Computed values

At the LDA level, bcc nickel shows a magnetic moment of 0.39 μB per atom. Measurements on Ni (bcc, Im-3m) find a saturation moment per atom of 0.52 μB (film under 3.5 nm thick on GaAs(001)). According to PBE, Ti$_{2}$RuIrO$_{8}$ (Cmm2, No. 35) (-1% uniaxial strain along [010]) has a magnetic moment of 0.07 μB per atom.